First-principles data

monoclinic gallium sesquioxide, pair made of Cl replacing O and Be replacing Ga, charge 0, at a 4-fold site of Ga and a 3-fold site of O, Cs symmetry, atom: the defect's Be, with 3 O and 1 Cl as neighbours
functional: DFT-r2SCAN
maximum eigenvalue of the atom's 3×3 on-site Hessian block (all other atoms frozen): 19.2 eV/Å²
self-force constant along the middle principal axis with the rest of the lattice frozen: 15.9 eV/Å²
minimum principal value of the onsite force-constant tensor Φ_ii (all other atoms clamped): 6.94 eV/Å²

β-trisilicon tetranitride [P6_3/m], pair made of O replacing N and C replacing Si, charge -2, C1 symmetry, atom: the defect's O, with 2 Si as neighbours
functional: DFT-r2SCAN
maximum eigenvalue of the atom's 3×3 on-site Hessian block (all other atoms frozen): 63.4 eV/Å²
self-force constant along the middle principal axis with the rest of the lattice frozen: 9.82 eV/Å²
minimum principal value of the onsite force-constant tensor Φ_ii (all other atoms clamped): 5.51 eV/Å²

diamond cubic Si [Fd-3m], vacancy of Si next to interstitial H, charge +1, C3v symmetry, atom: the defect's H, with 1 Si as neighbours
functional: DFT-r2SCAN
maximum eigenvalue of the atom's 3×3 on-site Hessian block (all other atoms frozen): 17.3 eV/Å²
self-force constant along the middle principal axis with the rest of the lattice frozen: 1.24 eV/Å²
minimum principal value of the onsite force-constant tensor Φ_ii (all other atoms clamped): 1.24 eV/Å²
harmonic zero-point energy difference (H minus D): 59 meV

α-quartz silicon(IV) oxide [P3_221], pair made of F replacing O and C replacing Si, charge +1, C1 symmetry, atom: the defect's F, with 1 Si as neighbours
functional: DFT-r2SCAN
maximum eigenvalue of the atom's 3×3 on-site Hessian block (all other atoms frozen): 34.4 eV/Å²
self-force constant along the middle principal axis with the rest of the lattice frozen: 4.16 eV/Å²
minimum principal value of the onsite force-constant tensor Φ_ii (all other atoms clamped): 3.43 eV/Å²

monoclinic hafnium(IV) oxide [P2_1/c], pair made of Sn replacing Hf and C replacing O, charge +4, at a 3-fold site of O, C1 symmetry, atom: the defect's C, with 3 O and 1 Hf as neighbours
functional: DFT-r2SCAN
maximum eigenvalue of the atom's 3×3 on-site Hessian block (all other atoms frozen): 76.3 eV/Å²
self-force constant along the middle principal axis with the rest of the lattice frozen: 60.6 eV/Å²
minimum principal value of the onsite force-constant tensor Φ_ii (all other atoms clamped): 20.9 eV/Å²

diamond-cubic Ge [Fd-3m], Sb on Ge's site next to interstitial H, at the measured lattice, charge 0, C3v symmetry, atom: the defect's H, with 1 Ge as neighbours
functional: DFT-r2SCAN
remark: the cell may be too small
maximum eigenvalue of the atom's 3×3 on-site Hessian block (all other atoms frozen): 11.0 eV/Å²
self-force constant along the middle principal axis with the rest of the lattice frozen: 2.11 eV/Å²
minimum principal value of the onsite force-constant tensor Φ_ii (all other atoms clamped): 2.10 eV/Å²
harmonic zero-point energy difference (H minus D): 58 meV

ZB indium monophosphide, pair made of a missing In atom and Si replacing In, charge -2, Cs symmetry, atom: the defect's Si, with 4 P as neighbours
functional: DFT-r2SCAN
remark: further local modes may be missing
maximum eigenvalue of the atom's 3×3 on-site Hessian block (all other atoms frozen): 13.6 eV/Å²
self-force constant along the middle principal axis with the rest of the lattice frozen: 10.8 eV/Å²
minimum principal value of the onsite force-constant tensor Φ_ii (all other atoms clamped): 10.6 eV/Å²

4H-carborundum, pair made of an O interstitial defect and a H interstitial defect, 4H polytype, charge -1, Cs symmetry, atom: the defect's O, with 1 C and 1 Si as neighbours
functional: DFT-r2SCAN
remark: the structure may be metastable in r2SCAN
maximum eigenvalue of the atom's 3×3 on-site Hessian block (all other atoms frozen): 62.5 eV/Å²
self-force constant along the middle principal axis with the rest of the lattice frozen: 12.6 eV/Å²
minimum principal value of the onsite force-constant tensor Φ_ii (all other atoms clamped): 1.64 eV/Å²

monoclinic zirconium(IV) oxide, C interstitial defect, charge +2, C1 symmetry, atom: the defect's C, with 2 O and 2 Zr as neighbours
functional: DFT-r2SCAN
maximum eigenvalue of the atom's 3×3 on-site Hessian block (all other atoms frozen): 50.7 eV/Å²
self-force constant along the middle principal axis with the rest of the lattice frozen: 42.6 eV/Å²
minimum principal value of the onsite force-constant tensor Φ_ii (all other atoms clamped): 13.5 eV/Å²

corundum (aluminum(III) oxide), pair made of an O interstitial and an O interstitial, charge 0, C2 symmetry, atom: one of the defect's two O, with 1 O and 2 Al as neighbours
functional: DFT-r2SCAN
remark: the structure may be metastable in r2SCAN
maximum eigenvalue of the atom's 3×3 on-site Hessian block (all other atoms frozen): 56.6 eV/Å²
self-force constant along the middle principal axis with the rest of the lattice frozen: 28.0 eV/Å²
minimum principal value of the onsite force-constant tensor Φ_ii (all other atoms clamped): 6.65 eV/Å²

rutile SnO2 [P42/mnm], In on Sn's site next to interstitial H, charge 0, C1 symmetry, atom: the defect's H, with 1 O as neighbours
functional: DFT-r2SCAN
maximum eigenvalue of the atom's 3×3 on-site Hessian block (all other atoms frozen): 41.0 eV/Å²
self-force constant along the middle principal axis with the rest of the lattice frozen: 4.89 eV/Å²
minimum principal value of the onsite force-constant tensor Φ_ii (all other atoms clamped): 2.08 eV/Å²
harmonic zero-point energy difference (H minus D): 92 meV

hafnon (hafnium(IV) silicate), pair made of a H interstitial defect and a missing Hf atom, charge -1, C1 symmetry, atom: the defect's H, with 1 O as neighbours
functional: DFT-r2SCAN
remark: further local modes may be missing
maximum eigenvalue of the atom's 3×3 on-site Hessian block (all other atoms frozen): 43.3 eV/Å²
self-force constant along the middle principal axis with the rest of the lattice frozen: 2.82 eV/Å²
minimum principal value of the onsite force-constant tensor Φ_ii (all other atoms clamped): 1.23 eV/Å²
harmonic zero-point energy difference (H minus D): 86 meV

alpha-gallium mononitride, Si replacing N, charge 0, Cs but nearly C3v symmetry, atom: the defect's Si, with 4 Ga as neighbours
functional: DFT-r2SCAN
maximum eigenvalue of the atom's 3×3 on-site Hessian block (all other atoms frozen): 21.2 eV/Å²
self-force constant along the middle principal axis with the rest of the lattice frozen: 17.7 eV/Å²
minimum principal value of the onsite force-constant tensor Φ_ii (all other atoms clamped): 14.3 eV/Å²

bixbyite diindium trioxide, pair made of an O interstitial and a H interstitial defect, charge -1, C3 symmetry, atom: the defect's O, with 1 H, 3 In and 3 O as neighbours
functional: DFT-r2SCAN
maximum eigenvalue of the atom's 3×3 on-site Hessian block (all other atoms frozen): 49.3 eV/Å²
self-force constant along the middle principal axis with the rest of the lattice frozen: 17.3 eV/Å²
minimum principal value of the onsite force-constant tensor Φ_ii (all other atoms clamped): 17.3 eV/Å²

cubic diamond (carbon), pair made of a H interstitial defect and a substitutional Mg impurity, charge +1, Cs but nearly C3v symmetry, atom: the defect's H, with 1 C and 1 Mg as neighbours
functional: DFT-r2SCAN
maximum eigenvalue of the atom's 3×3 on-site Hessian block (all other atoms frozen): 59.8 eV/Å²
self-force constant along the middle principal axis with the rest of the lattice frozen: 2.13 eV/Å²
minimum principal value of the onsite force-constant tensor Φ_ii (all other atoms clamped): 1.80 eV/Å²
harmonic zero-point energy difference (H minus D): 95 meV

indium gallium zinc oxide [P2/m], pair made of N replacing O and N replacing O, Ga and Zn ordered in rows, charge -1, C1 symmetry, atom: the defect's N with the shorter distance to its nearest Ga, with 2 Ga and 2 Zn as neighbours
functional: DFT-r2SCAN
maximum eigenvalue of the atom's 3×3 on-site Hessian block (all other atoms frozen): 26.9 eV/Å²
self-force constant along the middle principal axis with the rest of the lattice frozen: 21.5 eV/Å²
minimum principal value of the onsite force-constant tensor Φ_ii (all other atoms clamped): 11.3 eV/Å²